transition-state theory on rev-vdW-DF2//r2SCAN+rVV10 predicts that the reaction MoOCl4 → MoOCl3* + Cl* at a full inhibitor layer of aniline (bound by aniline → C6H6N* + ½ H2; 2.7 per nm²) on W (110), bare (1.48 nm² cell, gas at 10 Pa) (remark: not checked against measurements; with estimated vibrations) has an Arrhenius activation energy of the reaction from the adsorbed state at 400 °C of 2.67 eV, a lg(k/s⁻¹) for the reaction starting from the adsorbed state, 400 °C of -6.8, a common logarithm of the rate coefficient for the reverse process (per second) at 400 °C of -10.1 and a log10 of the reactive sticking probability at 400 °C of -4.7. transition-state theory on optB88-vdW//r2SCAN+rVV10 gives the reaction O-H* + AlHMe2 → O-AlHMe* + CH4 (AlHMe2 = hydridodimethylaluminium) on OH-terminated amorphous SiO2 (4.1 OH nm⁻²) (1.45 nm² cell, gas at 10 Pa) (remark: r2SCAN+rVV10 missed its lab check on sticking probabilities; one patch of a glass that a learned potential made; the slab has a lower form) an Arrhenius activation energy of the reaction from the adsorbed state at 250 °C of 0.27 eV, a lg(k/s⁻¹) for the reaction starting from the adsorbed state, 250 °C of 9.8, a common logarithm of the rate coefficient for the reverse process (per second) at 250 °C of 0.8 and a log10 of the reactive sticking probability at 250 °C of 0.0. transition-state theory on r2SCAN+rVV10 gives the reaction [C2H6N]* + Ru(EtCp)2 → EtCp* + [C2H6N]Ru(EtCp) (Ru(EtCp)2 = bis(ethylcyclopentadienyl)ruthenium) at a full inhibitor layer of (dimethylamino)trimethylsilane (bound by SiMe3(NMe2) → SiC3H9* + C2H6N*; 0.8 per nm²) on bare amorphous HfO2 surface (1.19 nm² cell, gas at 10 Pa) (remark: not checked against measurements; an unconfirmed saddle; one patch of a glass that a learned potential made; with estimated vibrations) an Arrhenius activation energy of the reaction from the adsorbed state at 250 °C of 3.71 eV, a log10 of the attempt frequency for reaction from the adsorbed state in s⁻¹ at 250 °C of 13.9, a lg(k/s⁻¹) for the reaction starting from the adsorbed state, 250 °C of -21.9 and a log10 of the reactive sticking probability at 250 °C of -30.3. transition-state theory on r2SCAN+rVV10 predicts that the reaction Si-H* + MoOCl4 → Si-MoOCl3* + HCl on Si(110), with one H on each top Si atom (1.25 nm² cell, gas at 10 Pa) (remark: this method missed its lab check on sticking probabilities; a lower path may exist; a spin crossing wasn't calculated; an electron probably moves on adsorption; its electronic state is in doubt) has an Arrhenius activation energy of the reaction from the adsorbed state at 250 °C of 1.34 eV, a log10 of the attempt frequency for reaction from the adsorbed state in s⁻¹ at 250 °C of 14.8 and a lg(k/s⁻¹) for the reaction starting from the adsorbed state, 250 °C of 1.8. transition-state theory on rev-vdW-DF2//r2SCAN+rVV10 gives the reaction C8H18O3P* + H2O → OctPO3H2 + OH* at a full inhibitor layer of octylphosphonic acid (bound by OctPO3H2 → PC8H18O3* + ½ H2; 5.7 per nm²) on Ru (0001), bare (1.57 nm² cell, gas at 10 Pa) (remark: r2SCAN+rVV10 missed its lab check on layers' densities and losses; a higher saddle may lie on the way; includes a rearrangement of the surface; other bonds change too) an Arrhenius activation energy of the reaction from the adsorbed state at 250 °C of 3.19 eV and a lg(k/s⁻¹) for the reaction starting from the adsorbed state, 250 °C of -18.1. transition-state theory on HSE06-D3(BJ)//r2SCAN+rVV10 predicts that the reaction Ru(acac)2(CO)2 → RuC12H14O6* (in which the surface's Si-N bond parts; Ru(acac)2(CO)2 = bis(acetylacetonato)dicarbonylruthenium) on a-Si3N4 surface bearing 4.3 NH2 groups and 4.3 NH groups per nm² (2.33 nm² cell, gas at 10 Pa) (remark: r2SCAN+rVV10 missed its lab check on sticking probabilities; its edge-sharing tetrahedra may be unusually reactive; one patch of a glass that a learned potential made; the slab has a lower form) has an Arrhenius activation energy of the reaction from the adsorbed state at 250 °C of 1.38 eV, a lg(k/s⁻¹) for the reaction starting from the adsorbed state, 250 °C of -2.3, a common logarithm of the rate coefficient for the reverse process (per second) at 250 °C of 2.1 and a lg(rf / s⁻¹) per site, reverse reaction excluded, T = 250 °C of -7.7. transition-state theory on rev-vdW-DF2//r2SCAN+rVV10 predicts that the reaction Ru(tmm)(CO)3 → Ru(tmm)(CO)2* + CO* (Ru(tmm)(CO)3 = tricarbonyl(trimethylenemethane)ruthenium) at a full inhibitor layer of (dimethylamino)trimethylsilane (bound by SiMe3(NMe2) → SiC5H14N* + ½ H2; 2.0 per nm²) on Co (0001), bare (1.47 nm² cell, gas at 10 Pa) (remark: not checked against measurements; from a constrained structure, not a true saddle; the inhibitors move aside, over an unknown barrier; the top may be a constrained point on the way into the layer; with estimated vibrations) has an Arrhenius activation energy of the reaction from the adsorbed state at 250 °C of 0.31 eV, a lg(k/s⁻¹) for the reaction starting from the adsorbed state, 250 °C of 9.8, a common logarithm of the rate coefficient for the reverse process (per second) at 250 °C of -3.1 and a lg(rf / s⁻¹) per site, reverse reaction excluded, T = 250 °C of 0.8. transition-state theory on rev-vdW-DF2//r2SCAN+rVV10 gives the reaction [C6H4N3]* + Mo(CO)6 → [C6H4N3]Mo(CO)5* + CO at a full inhibitor layer of benzotriazole (bound by benzotriazole → C6H4N3* + ½ H2; 5.0 per nm²) on bare TiN(100) slab (1.78 nm² cell, gas at 10 Pa) (remark: not checked against measurements; from a constrained structure, not a true saddle; with estimated vibrations) an Arrhenius activation energy of the reaction from the adsorbed state at 250 °C of 6.63 eV, a lg(k/s⁻¹) for the reaction starting from the adsorbed state, 250 °C of -53.3 and a log10 of the reactive sticking probability at 250 °C of -67.8. transition-state theory on rev-vdW-DF2//r2SCAN+rVV10 gives the reaction Ru(tmm)(CO)3 → Ru(CO)3* + tmm* (Ru(tmm)(CO)3 = tricarbonyl(trimethylenemethane)ruthenium) on Cu (110), bare (1.08 nm² cell, gas at 10 Pa) (remark: this method missed its lab check on sticking probabilities; a higher saddle may lie on the way; crowded by its periodic images; the adsorbed molecule has a nearly broken bond) an Arrhenius activation energy of the reaction from the adsorbed state at 250 °C of 0.33 eV, a lg(k/s⁻¹) for the reaction starting from the adsorbed state, 250 °C of 10.5 and a lg(rf / s⁻¹) per site, reverse reaction excluded, T = 250 °C of 4.2. transition-state theory on r2SCAN+rVV10 gives the reaction Si-H* + Hf(OtBu)4 → Si-Hf(OtBu)3* + tBuOH (Hf(OtBu)4 = tetrakis(tert-butoxo)hafnium) on 4H-SiC(0001), with one H on each top Si atom (1.56 nm² cell, gas at 10 Pa) (remark: this method missed its lab check on sticking probabilities; from a constrained structure, not a true saddle; on the hexagonally stacked one of this polytype's two terraces; with estimated vibrations) an Arrhenius activation energy of the reaction from the adsorbed state at 250 °C of 2.28 eV, a log10 of the attempt frequency for reaction from the adsorbed state in s⁻¹ at 250 °C of 8.7, a lg(k/s⁻¹) for the reaction starting from the adsorbed state, 250 °C of -13.2 and a log10 of the reactive sticking probability at 250 °C of -26.4. transition-state theory on optB88-vdW//r2SCAN+rVV10 gives the reaction C2H3O2* + H2O → AcOH + OH* at a full inhibitor layer of acetic acid (bound by AcOH + OH* → C2H3O2* + H2O; 4.1 per nm²) on OH-terminated a-MoO3 (4.1 OH/nm²) as a model for molybdenum native oxide (1.46 nm² cell, gas at 10 Pa) (remark: r2SCAN+rVV10 missed its lab check on layers' densities and losses; an upper limit; from a constrained structure, not a true saddle; one patch of a glass that a learned potential made; with estimated vibrations) an Arrhenius activation energy of the reaction from the adsorbed state at 250 °C of 0.53 eV, a lg(k/s⁻¹) for the reaction starting from the adsorbed state, 250 °C of 8.7 and a log10 of the reactive sticking probability at 250 °C of -3.4. transition-state theory on r2SCAN+rVV10 gives the reaction O-H* + MoO2(acac)2 → O-MoO2(acac)* + Hacac (MoO2(acac)2 = bis(acetylacetonato)dioxomolybdenum) at a full inhibitor layer of acetylacetone (enol) (bound by Hacac + OH* → C5H7O2* + H2O; 3.6 per nm²) on OH-terminated amorphous Al2O3 (7.2 OH nm⁻²) (1.11 nm² cell, gas at 10 Pa) (remark: not checked against measurements; crowded by its periodic images; one patch of a glass that a learned potential made; the slab has a lower form; with estimated vibrations) an Arrhenius activation energy of the reaction from the adsorbed state at 250 °C of 2.37 eV, a log10 of the attempt frequency for reaction from the adsorbed state in s⁻¹ at 250 °C of 10.1 and a lg(k/s⁻¹) for the reaction starting from the adsorbed state, 250 °C of -12.7.